N at the coincidence interface of Cu(111) with Ta-terminated rock-salt TaN(111) (most stable interstitial site, one solute atom per 0.72 nm², matched at 13:9 surface cells, rotated by 13.9°, TaN strained by -2.3% and -2.3%) was studied in DFT (r2SCAN) (remark: not checked against measurements; an idealized interface, with no sites tried inside the TaN; the partner has distorted), where its solute trapping energy relative to an interstitial site in bulk Cu, negative if trapped equals -2.78 eV.